At the r²SCAN ΔSCF level, F on O's site next to N on O's site in anatase TiO2 [I41/amd] (charge 0, atom: Ti with 4 O at 1.82 to 2.09 Å, 1 N at 1.91 Å and 1 F at 2.08 Å, 1.9 Å from the defect) (remark: such values missed their lab check, which had only other elements) shows a core-level Ti 2p binding-energy shift (relative to the perfect crystal) of -0.69 eV, an initial-state part of the Ti 2p shift (relative to the perfect crystal) of -0.61 eV and a final-state (screening) part of the Ti 2p shift (relative to the perfect crystal) of -0.08 eV.
According to r²SCAN ΔSCF, a Ti atom (bonded to 5 N at 2.08 to 2.15 Å and 1 O at 2.14 Å; bonded to the added O; 2.1 Å into the electrode from the electrode's outer plane against the amorphous SiO2) at O on N's site (4.2 Å into the electrode from the electrode's outer plane against the amorphous HfO2) in a stack of HfO2/SiO2 (both amorphous) between (001)-oriented TiN electrodes with O added at an areal density of 1.7 nm⁻² (remark: atoms' shifts narrowly missed their lab check; one small model of the interface) has a core-level Ti 2p binding-energy shift (relative to the same atom without the defect) of -0.01 eV.
According to LAK ΔSCF on r²SCAN geometries, a Ti atom (bonded to 1 O at 1.95 Å and 5 N at 2.01 to 2.33 Å; 2.4 Å from the defect's centre; in the electrode's outer plane) at an O vacancy (2.1 Å into the monoclinic HfO2(010) from the electrode's outer plane) in a stack of TiN(001)/monoclinic HfO2(010)/TiN(001) capacitor with excess oxygen (7.5 atoms/nm²) (remark: atoms' shifts narrowly missed their lab check; one small model of the interface; includes a wider rearrangement of the stack) has a core-level Ti 2p binding-energy shift (relative to the same atom without the defect) of -0.06 eV.
At the PBEsol ΔSCF on r²SCAN geometries level, a Ti atom (bonded to 3 N at 1.99 to 2.09 Å, 2 O at 2.15 Å and 1 F at 2.42 Å; bonded to the added F; in the electrode's outer plane that the polarization points away from) at F on O's site (1.3 Å outside the electrode's outer plane that the polarization points away from) in a stack of orthorhombic Hf0.5Zr0.5O2 between TiN(111) electrodes with 5.6 more O per nm² (remark: atoms' shifts narrowly missed their lab check; one small model of the interface; the oxide has a head-to-head domain wall) shows a core-level Ti 2p binding-energy shift (relative to the same atom without the defect) of -0.21 eV, an initial-state part of the Ti 2p shift (relative to the same atom without the defect) of -0.26 eV and a final-state (screening) part of the Ti 2p shift (relative to the same atom without the defect) of 0.05 eV.